Formula & Space group & System & Method & Result \\
\hline
Cl8PuSrTl2 & P-1, No. 2 & - & r2SCAN+U & enthalpy of formation -1.92 eV per atom \\
P2SnTe3Y6 & C2/m, No. 12 & 119Sn Mössbauer spectrum & r2SCAN+rVV10 & δ(Sn) relative to CaSnO3 or SnO2 1.90 mm/s; electric quadrupole splitting at the tin nucleus -0.12 mm/s; Vzz at the Sn nucleus 1.27 ×10²¹ V/m²; asymmetry parameter η of the Sn EFG tensor 0.86 \\
La5Sb6Sr & C2/m, No. 12 & - & r2SCAN+rVV10 & elastic constant C44 40.1 GPa; elastic constant C55 39.9 GPa; elastic constant C66 27.3 GPa; elastic constant C15 -18.1 GPa; elastic constant C25 18.3 GPa; elastic constant C35 -0.1 GPa \\
Se3Sn2 & Cc, No. 9 & - & r2SCAN+rVV10 & n-type DOS effective mass 1.9 m0; effective density of states in the conduction band at 300 K 6.6e+19 cm^-3; E_CB2 − E_CB1 0.15 eV; valence-band hole effective mass 0.68 m0; density of states effective mass of holes 1.4 m0; Nv at 300 K 4e+19 cm^-3 \\
KSbBrF3 & P-1 & - & r²SCAN & Sb quadrupolar coupling magnitude 392 MHz; highest pure quadrupole resonance frequency of antimony 115 MHz; Vzz at the Br nucleus -9.31 ×10²¹ V/m²; asymmetry parameter η of the Br EFG tensor 0.48; Br quadrupolar coupling magnitude 69.5 MHz; highest pure quadrupole resonance frequency of bromine 36.1 MHz \\
Nb2WGa2 & P4/mbm & - & r²SCAN & free-carrier plasma frequency 2.65 eV; √⟨v_F²⟩ 3.77 ×10⁵ m/s; product of resistivity and mean free path 28.3 ×10⁻¹⁶ Ω m²; lowest plasma frequency ωp 2.32 eV; maximum plasma energy ħω_p 2.81 eV; resistivity scaling figure of merit ρλ for the best axis 26.8 ×10⁻¹⁶ Ω m² \\
Mg2Rh3Sn & P-3m1, No. 164 & - & r²SCAN & absorption cross section per unit volume of a small sphere in water from 400 to 700 nm 20 μm²/μm³; absorption cross section per unit volume of a small sphere in water from 700 to 1350 nm 5.8 μm²/μm³ \\
MgMnO6U & P4_2nm, No. 102 & - & r2SCAN+U shifted to the HSE06 gap & photon energy at which the direct absorption coefficient reaches 1 μm⁻¹ 3.11 eV; calculated optical absorption onset relative to Eg 0.40 eV; photon energy at which the direct absorption coefficient reaches 10 μm⁻¹ 3.35 eV; direct absorption coefficient at 589 nm 0.00 per μm; ideal solar cell efficiency for a 0.5 μm thick absorber with direct absorption only 3.1 % \\
CuNb2Pt9 & P4/mmm, No. 123 & - & r²SCAN & bulk modulus B 256 GPa \\
Al4Cu2LaSi & Pmm2, No. 25 & - & r²SCAN & enthalpy of formation -0.36 eV per atom \\
AcO6SbSr2 & P2_1/c, No. 14 & - & r2SCAN shifted to the HSE06 gap & photon energy at which the direct absorption coefficient reaches 1 μm⁻¹ 5.77 eV; calculated optical absorption onset relative to Eg 0.78 eV; photon energy at which the direct absorption coefficient reaches 10 μm⁻¹ 6.13 eV; direct absorption coefficient at 589 nm 0.00 per μm; ideal solar cell efficiency for a 0.5 μm thick absorber with direct absorption only 0.0 % \\
AgBrO4Tc & C2/m, No. 12 & - & r²SCAN & electron effective mass m* 2.30 m0 \\
MnO9Se3 & Cc, No. 9 & - & HSE & largest unsigned sphere-projected magnetic moment among manganese sites 4.26 Bohr magnetons \\
Au4CuIn2Sr & R-3m, No. 166 & - & r²SCAN & free-carrier plasma frequency 5.74 eV; √⟨v_F²⟩ 8.82 ×10⁵ m/s; product of resistivity and mean free path 13.8 ×10⁻¹⁶ Ω m²; lowest plasma frequency ωp 3.01 eV; maximum plasma energy ħω_p 6.70 eV; resistivity scaling figure of merit ρλ for the best axis 10.5 ×10⁻¹⁶ Ω m² \\
MgRhY & P-62m, No. 189 & - & r²SCAN & ε2^inter(3 eV) 13; ε2^inter(5 eV) 4.6 \\
CsRb2KBr4 & P2/m & - & HSE & calculated energy band gap 5.47 eV \\
HgI6Ti2 & C2/m, No. 12 & - & r2SCAN+U+rVV10 & average spin moment per Ti atom including induced moments 1 Bohr magnetons \\
CuInTi2 & I4/mmm, No. 139 & - & r²SCAN & shear modulus μ 57.3 GPa; Young's modulus 148 GPa; negative ratio of transverse to axial strain 0.29; D_calc 6.84 g/cm3; B 117 GPa; universal anisotropy index A^U 2.5 \\
matlockite-type EuFI & - & - & r2SCAN+rVV10 & electron effective mass m* 0.68 m0 \\
NpF3 & P63/mmc & - & r²SCAN & μ0M 0.87 T \\
GaIr2Ti3 & P4/mmm, No. 123 & - & r²SCAN & shortest Ti–Ir bond length 2.65 Å; shortest Ti–Ga bond length 2.87 Å \\
CuF9K3Li2 & P-3m1, No. 164 & - & r²SCAN & magnetic moment per atom 0.07 μB/atom \\
Al3BaNi2 & Cmcm, No. 63 & - & r²SCAN & shear modulus μ 51.8 GPa; Young's modulus 130 GPa; negative ratio of transverse to axial strain 0.26; D_calc 5.16 g/cm3; B 88.9 GPa; universal anisotropy index A^U 0.75 \\
Ga2Ni3Sr & P6/mmm, No. 191 & - & r²SCAN & calculated energy band gap 0.00 eV \\